Simulation summary

| crystal | symmetry | system | method | remark | result |
|---|---|---|---|---|---|
| HfZrO4 | Pc | Co migration by the interstitial mechanism, an ordered alloy, path: the lowest for long-range travel along one line, charge 0 | DFT (PBEsol) | a rival form or path lies close; the supercell may bias an open shell's anisotropy; not checked against measurements | lowest principal value of the elastic dipole difference, saddle point minus orientation-averaged ground state (positive = expansive) 2.3 eV; second-largest eigenvalue of the migration dipole tensor P_sad − ⟨P_gs⟩, ground state averaged over its orientations, positive sign for dilation 5.2 eV; maximum eigenvalue of the elastic dipole difference P_saddle − ⟨P_gs⟩, with ⟨ ⟩ the average over orientations (positive = expansive) 11.6 eV |
| Zn/Nb co-doped rocksalt GaN with 33.3% Zn and 16.7% Nb on the cation sites | - | stress-free, one quasi-random Ga24Zn16Nb8N48 cell | r²SCAN+rVV10 | - | effective coordination of N atoms 5.5; average bond length l_av of N 2.127 angstrom |
| Si(111), H-capped at every top Si atom, with F in place of 2.6 H per nm² | - | 1.15 nm² cell | rev-vdW-DF2//r²SCAN+rVV10 | r2SCAN+rVV10 missed its lab check on level shifts | change in the vacuum level from the unmodified surface, with potentials aligned deep in the slab 0.60 eV |
| pair of neutral Ti and Ba atoms in vacuum | - | lowest electronic state found, spin-unrestricted | scalar-relativistic r²SCAN | - | ⟨S²⟩ value at R = 0.3 Å 0.00; ⟨S²⟩ value at R = 0.35 Å 2.00; ⟨S²⟩ value at R = 0.4 Å 2.20; ⟨S²⟩ value at R = 0.45 Å 2.90; ⟨S²⟩ value at R = 0.5 Å 2.01; ⟨S²⟩ value at R = 0.6 Å 2.01 |
| gas-phase dissociative electron attachment e⁻ + CuCl(NMe3) → CuCl⁻ + NMe3 | - | - | ωB97M-V//ωB97X-D3(BJ) | not checked against measurements | minimum energy thermochemically required for the reaction at 0 K 0.54 eV |
| zinc-blende SiC | - | Zn substitutional on Si (ZnSi), charge -2 | DFT (r2SCAN) | - | Zn displacement from the ideal lattice site 0.00 angstrom |
| Rh | Fm-3m | vacancy-mediated Li diffusion, on Rh's site, paired with a vacancy of Rh | RPBE on r²SCAN geometries | the same calculation in r2SCAN missed its lab check on differences between solutes | activation energy of diffusion with equilibrium vacancies 3.24 eV; E_a for diffusion at constant c_v 1.48 eV |
| dehydrated amorphous SiO2 with strained, exposed Si sites and 1.4 free OH/nm² | - | F atom (bonded to Hf, and to Si of the surface) of intact adsorbed HfF4, coverage 0.69 per nm² | PBEsol ΔSCF on r²SCAN+rVV10 geometries | its lab check passed, but had no case like this; one small patch, and a learned potential made the glass; the surface is metastable, as it has a lower form; partly dissociated, with a bond stretched by over 18%; at best metastable, as a reacted form is lower | fluorine 1s ionisation energy referred to the adsorbate-free surface's vacuum level after calibration against a single measured line 692.69 eV |
| Ru(0001) (clean surface) | - | reaction [C4H9O3P]H* + HfCp(NMe2)3 → [C4H9O3P]Hf(C5H5)(NMe2)2* + HNMe2 (HfCp(NMe2)3 = (cyclopentadienyl)tris(dimethylamido)hafnium) at a full inhibitor layer of butylphosphonic acid (bound by BuPO3H2 → PC4H10O3* + ½ H2; 5.7 per nm²), less one molecule per cell,, 1.57 nm² cell, gas at 10 Pa | transition-state theory on optB88-vdW//r²SCAN+rVV10 | not checked against measurements; a spectator ligand has slipped on or left its metal; an unconfirmed saddle; the reference layer relaxed to a lower form; with estimated vibrations | common logarithm of the rate coefficient for the reverse process (per second) at 250 °C 12.0 |
| [SnCl(H2O)3]+ (solvent: water) | - | seesaw, singlet | B3LYP-D4/C-PCM with 12 explicit outer waters | - | ⟨d(Sn–Cl)⟩ 2.520 angstrom; average tin–water bond length 2.435 angstrom; number of H-bonds donated by the solute to the outer waters 6; H-bond count with outer waters (solute as acceptor) 1 |
| the gas-phase dissociative ionization e⁻ + HfH2Cl2 → HfH2Cl⁺ + Cl + 2 e⁻ | - | - | CCSD(T)//ωB97X-D3(BJ) | not checked against measurements | minimum energy thermochemically required for the reaction at 0 K 12.93 eV |
| reaction Rh(acac)* → Rh* + acac* on Si-terminated MnP-type RhSi(011) (axes b < a < c) | - | acac: acetylacetonate | rev-vdW-DF2 | the saddle is mainly another motion than the bond's breaking | r(Rh···C) of the scissile bond in the transition structure 4.51 angstrom; ν‡ (magnitude of the imaginary frequency, fixed slab) 104 1/cm; Bader charge on the adsorbate in the transition state (net) -1.82 e; ZPE correction to the forward barrier -0.10 eV |
| bond scission of adsorbed CH3CH2CH2C that gives CH3CH2CHC* and H* on molybdenum (110) | - | - | RPBE//rev-vdW-DF2 | not checked against measurements | reaction energy with each species adsorbed separately -0.03 eV |
| N_O defect in amorphous InGaZnO4 with a low mass density of 4.75 g cm⁻³ | - | mean over sites | DFT (r2SCAN) | a learned potential made the glass; not checked against measurements, and a related check on crystals missed; a single hole may be bound too weakly | (1+/0) donor level below the conduction band 1.12 eV; (0/1-) acceptor level below the conduction band 0.45 eV; (1+/0) donor level above the valence band 0.37 eV; (0/1-) acceptor level above the valence band 1.03 eV |
| amorphous HfO2 with 6.7 OH/nm² | - | reaction [C6H6N]* + HfI4 → I* + [C6H6N]HfI3 at a full inhibitor layer of aniline (bound by aniline + OH* → C6H6N* + H2O; 4.2 per nm²), 1.19 nm² cell, gas at 10 Pa | transition-state theory on r²SCAN+rVV10 | not checked against measurements; from a constrained structure, not a true saddle; one patch of a glass that a learned potential made; with estimated vibrations | base-10 logarithm of the per-site net rate in s⁻¹ at 150 °C, assuming no competing reactions -11.7; base-10 logarithm of the per-site net rate in s⁻¹ at 250 °C, assuming no competing reactions -9.9; base-10 logarithm of the per-site net rate in s⁻¹ at 350 °C, assuming no competing reactions -8.6 |
| reaction Si(O)HBr(g) + e⁻ → SiOBr⁺(g) + H⁻(g) + e⁻ | - | - | PBE0-D3(BJ)//ωB97X-D3(BJ) | not checked against measurements | minimum energy thermochemically required for the reaction at 0 K 11.90 eV |